DFT results

Within r2SCAN+rVV10, ordered Sn₀.₅Ge₀.₅S in Pmn2₁, No. 31 is found to have a volume of 22.7 Å³/atom. Within HSE, Ba₂SbTe in C2/m, No. 12 is found to have a theoretical least direct gap of 0.56 eV. B5PSe2S2 in P3m1 was studied in HSE, where its theoretical band gap equals 1.92 eV. Within r²SCAN, DyRh3C in Pm-3m is found to have a bulk modulus of 217 GPa.